crystal; system; theory; result
gaseous Y(MeCp)⁺; doublet, cation of: (methylcyclopentadienyl)yttrium; ωB97X-D3(BJ); "distance from the Y centre to the nearest ligand C atom 2.509 angstrom; maximum Y–C distance (central atom to ligand) 2.528 angstrom"
gaseous [Y(tBu)3]2; -; PBE0-D3(BJ); "shortest Y-C distance, centre to ligand 2.383 angstrom; maximum centre–ligand Y–C bond distance 2.620 angstrom; intrinsic atomic orbital charge on the central Y 1.04 e; QTAIM charge on the central Y 1.91 e; distance between the two central atoms 3.398 angstrom"